PBEsol predicts that wurtzite ZnO with germanium substituted on 2.08% of cation sites and a compensating cation-vacancy concentration of 2.08% of cation sites (cell and ions relaxed to zero stress, single Zn46GeO48 SQS cell) (remark: the same calculation in r2SCAN+rVV10 missed its lab check) has an optical permittivity perpendicular to c of 5.21 and an optical permittivity along c of 5.30.